Computed values

1. Ca2CrTc2O12 in P21: r²SCAN calculated least direct gap 2.07 eV